First-principles data

According to DFT-r2SCAN, Co$_{2}$NbGe$_{2}$ (cobalt niobium germanide) (No. 139) has an energy of formation of -0.09 eV per atom.